At the DFT (r2SCAN) level, Sc₂Ni₂Ga in Cmmm, orthorhombic shows an occupation n_3d per Sc atom of 1.9, an occupied Sc 3d band center relative to the Fermi level of -2.16 eV, an occupation n_3d per Ni atom of 8.9, an occupied Ni 3d band center relative to the Fermi level of -2.10 eV, an occupation n_4s per Ga atom of 1.3 and an occupied Ga 4s band center relative to the Fermi level of -6.50 eV.
At the DFT (r2SCAN) level, La₅RhGe₂ in Pbam, orthorhombic shows an occupation n_5d per La atom of 2.1, an occupied La 5d band center relative to the Fermi level of -1.69 eV, an occupation n_4f per La atom of 0.2, an occupied La 4f band center relative to the Fermi level of -1.48 eV, an occupation n_4d per Rh atom of 8.2 and an occupied Rh 4d band center relative to the Fermi level of -2.81 eV.
At the r²SCAN+rVV10 level, C₁₆H₁₂BF₄FeNO₂ in P1̄, triclinic shows an occupation n_2p per N atom of 3.5, a nitrogen 2p band centre (filled states only, valence band top at zero) of -5.13 eV, an occupation n_1s per H atom of 0.7, a hydrogen 1s band centre (filled states only, valence band top at zero) of -5.82 eV, an occupation n_3d per Fe atom of 6.7 and an iron 3d band centre (filled states only, valence band top at zero) of -1.49 eV.
At the r²SCAN+U level, BiCoPtO₆ in P3̄1c, trigonal shows an occupation n_6s per Bi atom of 1.4, an occupied Bi 6s band center relative to the Fermi level of -9.23 eV, an occupation n_6p per Bi atom of 1.1, an occupied Bi 6p band center relative to the Fermi level of -5.06 eV, an occupation n_3d per Co atom of 7.1 and an occupied Co 3d band center relative to the Fermi level of -2.59 eV.